DFT results

Compound & Space group & Case & Functional & Remark & Result \\
\hline
bare GaAs (110) substrate & - & surface Ga atom (bonded to 2 As, and to F and N of the adsorbate; 0.2 Å below the adsorbate-free surface's top heavy atom) beside reacted NF3 (split into FN (on As and Ga) and 2 × F (on Ga)), coverage 0.74 × 10¹⁴ cm⁻² & r²SCAN+rVV10 & other products may be lower & bonded Ga–As distance 2.43 Å; substrate–adsorbate bond distance d(Ga–F) 1.77 Å; substrate–adsorbate bond distance d(Ga–N) 2.02 Å \\
alpha-AlF3 & R-3c & Sc on Al's site & DD-RSH-CAM & this charge state isn't settled & shortest Sc–F separation, defect charge +1 1.87 Å; Sc dopant offset from the lattice site at q = +1 0.27 Å; shortest Sc–F separation, defect charge 0 1.95 Å; Sc dopant offset from the lattice site at q = 0 0.00 Å; shortest Sc–F separation, defect charge -1 2.05 Å; Sc dopant offset from the lattice site at q = -1 0.00 Å \\
monoclinic Ga2O3 & - & (N_O + Li_Ga) complex, +3 charge state, on the oxygen site coordinated by 3 Ga at 1.84 to 1.94 Å and the gallium site coordinated by 4 O at 1.84 to 1.87 Å & r2SCAN & - & Bader charge of one Ga atom 3.0 Å from the defect center 1.93 e; Bader charge of one Ga atom 3.2 Å from the defect center 1.99 e; Bader charge of one O atom 3.2 Å from the defect center -1.29 e; Bader charge of one O atom 3.3 Å from the defect center -1.31 e; Bader charge of one Ga atom 3.3 Å from the defect center 1.98 e; Bader charge of one Ga atom 3.4 Å from the defect center 1.90 e \\
interstitial H near the interface of nitrided SiO2 on 4H-SiC(11-20) & - & d = 4.9 Å from interface 2 into a-SiO2, bonding: 1 O (q = +1), 1 Si (q = -1) & HSE06 & one site in one model; its depth differs with its charge; this method missed its lab check; includes rebonding & configuration coordinate displacement ΔQ for the +1/-1 transition 6.4 amu^½ Å \\
indium zinc oxide (amorphous, 2 In per 1 Zn) & - & O atom (bonded to 2 In and 2 Zn; 3.12 Å from the defect) at an O vacancy (charge +2; the missing O was bonded to 3 In; nearest metals In at 2.3 Å, In at 2.7 Å, In at 2.8 Å, Zn at 2.9 Å and Zn at 3.0 Å) & r2SCAN & not checked against measurements; a learned potential made the glass; includes a lasting rearrangement of the glass; without the cell's charged background, about 0.2 eV higher per unit of positive charge; with the core hole its sign may differ & O 1s XPS binding energy shift (initial-state approximation) referenced to the mean of all O sites in the defect-free film 0.37 eV; ΔEB(O 1s, initial state) with respect to the same site in the defect-free cell 0.26 eV \\
C substituting for O, with H added, near the a-Al2O3/a-InGa3Zn2O8 interface & - & in the amorphous InGa3Zn2O8, 1.8 Å away from interface 1 & HSE06 & one site in one model; this method missed its lab check & C-13 isotropic hyperfine constant (A_iso) on the maximum-spin atom, charge state 0 66.8 MHz \\
the aqueous cleavage of the Si-O bond of Si(CH3)(OH)2-OSiH3 (a cluster model of a low-k organosilicate) by F⁻ & - & no further explicit waters, etchant at 1 mol/L, associative path & LC-ωPBE-D3(BJ)/SMD//B3LYP-D4 & this method missed its lab check; the change with temperature is unreliable; with so few waters the barrier may be far off & base-10 logarithm of the per-bond Eyring rate in s⁻¹ at 80 °C and an etchant concentration of 1 mol L⁻¹ 6.5 \\
the reaction Al(Me-amd)* → Al* + Me-amd* on Cu(111) & - & Me-amd: N,N'-dimethylacetamidinate & optB88-vdW//rev-vdW-DF2 & this method puts whole depositions too far uphill & ΔE_rxn (species adsorbed separately) 1.47 eV \\
C-type La2O3 & - & Ar_i defect & DD-RSH-CAM & the carriers may be the host's own; a lower state may be missing; r2SCAN misplaces the host's 4f levels; the host's gap may be too wide; this method missed its lab check & (0/-) acceptor level above the valence band 5.45 eV; (0/-) acceptor level below the conduction band 0.76 eV \\
α-cristobalite SiO2(101) with a single-silanol density of 4.9 nm⁻² & - & band of the C-C stretch of CH3 bonded to C (the lower in wavenumber of 2 such; 3 modes per cell) at the reacting site after the step O-H* + Hf(OiPr)4 → O-Hf(OiPr)3* + iPrOH, computational cell 1.6 nm² in area & r²SCAN+rVV10 & not checked against measurements; the product may have lower forms & IIR per cell (E ⊥ surface) 16 km/mol \\
homogeneous gas reaction Sn(CH3)4 + OH → Sn(CH2)(CH3)3 + H2O (abstraction route) & - & - & PW6B95-D3(BJ)//ωB97X-D3(BJ) & the same calculation in ωB97M-V missed its lab check on activation energies & activation enthalpy at 298 K relative to the separated reactants on the doublet surface -10.9 kJ/mol \\
monoclinic HfO2 & - & (V_O + S_O) complex, O sites with 3 Hf ligands, mean bond length 2.08 Å, and 3 Hf ligands, mean bond length 2.08 Å, net spin moment 1 μB when the charge is +1 and 0 μB when it is 0, metastable geometry at charge 0 & HSE06 & the host also self-traps holes; such energies were too low in their lab check & vertical PL energy, valence band hole captured by the defect at q = 0 3.54 eV; vertical photoionisation energy for hole release from charge state +1 5.33 eV \\
tetragonal Pt2Si & I4/mmm & free-standing (001) nanofilm (thickness 0.7 nm), 5 atomic layers, Si-terminated on both sides, T = 300 K, transport along [010] & r2SCAN & not checked against measurements & ballistic conductance per unit width at E − EF = -0.2 eV 5.56 G₀/nm; ballistic conductance per unit width at E − EF = -0.1 eV 5.91 G₀/nm; ballistic conductance per unit width at E − EF = +0.1 eV 5.60 G₀/nm; ballistic conductance per unit width at E − EF = +0.2 eV 5.46 G₀/nm \\
YAG (Al5Y3O12) & - & K_Y defect & DD-RSH-CAM & a further charge may be stable & highest stable charge state 1 e; lowest stable charge state -2 e \\
C-type Y2O3 & - & (V_O + Ge_Y) complex, charge -2, spin 1/2, on the Y site with 6 O at a mean 2.28 Å, about C1 symmetry, nucleus: O with 3 Y at 2.11 to 2.19 Å, 3.3 Å from the atom with the most spin & HSE06 & - & ¹⁷O isotropic hyperfine coupling constant -10.3 MHz; ¹⁷O anisotropic HFCC A_aniso (A∥ = A_iso + 2A_aniso) -2.68 MHz; CQ(¹⁷O) 1.07 MHz; asymmetry of the EFG tensor 0.56; net unpaired spin inside the atomic Voronoi polyhedron 0.025 electrons; s-projected spin magnetization within the atom's PAW sphere 0.001 electrons \\
CuCl(110) slab & - & top Cu atom (originally bonded to 3 Cl) carrying 1 OCH3 (the surface has 1 Cl fewer), periodic surface cell, 1.60 nm² in area & r²SCAN+rVV10 & the whole slab distorted, so it may not be the real surface & Bader atomic charge of Cu 0.64 e; combined Bader charge of the ligands -0.60 e; outward displacement Δz of the copper atom -0.31 Å; shortest surface bond of the Cu atom 2.14 Å; number of remaining Cu–surface bonds 1 \\